First-principles data

According to PBEsol, LaFeO$_{3}$ (Imma) (+1.6% biaxial strain in the (001) plane) (remark: doubtful) has an E$_{strain}$ of 4.753 meV/atom and an avg. in-plane stress (+ = tension) of 4.254 GPa.